First-principles data

monoclinic TiSr2K4P4 in Cc was studied in r2SCAN+rVV10, where its mh* (∥ b) equals 3.6 m₀, its hole effective mass at 11° from the normal to the ab plane equals 4.9 m₀ and its hole effective mass mh* at 11° from [100] equals 6.8 m₀.

monoclinic CrTl3F6 in P21/c was studied in r2SCAN+U, where its hole eff. mass (11° from bc-plane normal) equals 4.4 m₀, its mh* (∥ b) equals 6.2 m₀ and its hole effective mass at 11° from the c axis equals 6.7 m₀.

monoclinic SmNaK2Cl6 in P21/c was studied in r2SCAN+rVV10, where its hole effective mass at 14° from the normal to the ab plane equals 6.2 m₀, its mh* (∥ b) equals 17 m₀ and its hole effective mass mh* at 14° from [100] equals 22 m₀.

trigonal NpRbCsCl6 in P-31c was studied in r2SCAN+rVV10, where its hole effective mass along the c axis equals 13 m₀.

Within r2SCAN, Li2Ga7 in Cm is found to have a mh* (∥ b) of 0.10 m₀, a hole effective mass at 6° from the normal to the ab plane of 0.26 m₀ and a hole effective mass mh* at 6° from [100] of 0.72 m₀.

Within r2SCAN+rVV10, monoclinic In2TlKBr4 in P2/m is found to have a hole effective mass mh* normal to the (001) plane of 0.36 m₀, a m*h,a of 0.37 m₀ and a mh* (∥ b) of 0.37 m₀.

monoclinic TiKCsSeS2 in C2/m was studied in r2SCAN+rVV10, where its hole eff. mass (2° from bc-plane normal) equals 1.3 m₀, its mh* (∥ b) equals 6.0 m₀ and its hole effective mass at 2° from the c axis equals 6.4 m₀.

monoclinic Mg3Tl2Br8 in C2/m was studied in r2SCAN+rVV10, where its hole effective mass mh* at 12° from [100] equals 0.54 m₀, its hole effective mass at 12° from the normal to the ab plane equals 1.5 m₀ and its mh* (∥ b) equals 2.9 m₀.

monoclinic NpPb2Cl8 in C2/m was studied in r2SCAN+rVV10, where its m*h (19° off [101]) equals 6.0 m₀, its mh* (∥ b) equals 11 m₀ and its m*h (18° off [10−1]) equals 14 m₀.

Within r2SCAN+rVV10, RbHBrF in Cm is found to have a hole effective mass at 10° from the c axis of 1.9 m₀, a hole eff. mass (10° from bc-plane normal) of 7.7 m₀ and a mh* (∥ b) of 9.5 m₀.

monoclinic Cd2MgI6 in C2/m was studied in r2SCAN+rVV10, where its mh* (∥ b) equals 1.0 m₀, its hole effective mass mh* at 7° from [100] equals 1.1 m₀ and its hole effective mass at 7° from the normal to the ab plane equals 1.4 m₀.

Within r2SCAN+rVV10, triclinic C9H10ClFO2S in P-1 is found to have an effective hole mass along a direction 16 degrees from the crystallographic b axis of 4.8 m₀, a hole effective mass mh* at 22° from [100] of 32 m₀ and a hole effective mass at 17° from the normal to the ab plane of 47 m₀.

erniggliite (SnTl2As2S6) was studied in r2SCAN+rVV10, where its m* of holes parallel to the (001) plane equals 1.3 m₀ and its hole effective mass along the c axis equals 2.0 m₀.

Within r2SCAN, trigonal UAcTlO6 in P-31c is found to have a m* of holes parallel to the (001) plane of 4.5 m₀ and a hole effective mass along the c axis of 2.8 m₀.

Within r2SCAN+U, triclinic KNiSe2O8 in P-1 is found to have a mh* (8° from b*) of 1.6 m₀ and a hole effective mass mh* at 6° from [100] of 3.3 m₀.

Within r2SCAN+rVV10, monoclinic MnSrCsS4 in P21/m is found to have a m*h,a of 0.82 m₀, a mh* (∥ b) of 1.3 m₀ and a hole effective mass mh* normal to the (001) plane of 8.8 m₀.